First-principles data

TiPt5P (#123), (001) in-plane biaxial strain of +2% by DFT-r2SCAN (remark: doubtful) → strain energy 11.70 meV per atom
NbRe2Se2Te4 (#156) by r²SCAN+rVV10 → total magnetic moment per atom 0.27 μ_B/atom
PbMg5Se4Te2 (#156) by DFT-HSE06 → calculated direct gap E_g,dir 2.224 eV
BaSrTi2O6 (#25) by MACE-MPA-0+D3(BJ) (machine-learned potential) (remark: without LO-TO splitting) → highest phonon wavenumber at q = 0 (without LO–TO splitting) 770 cm-1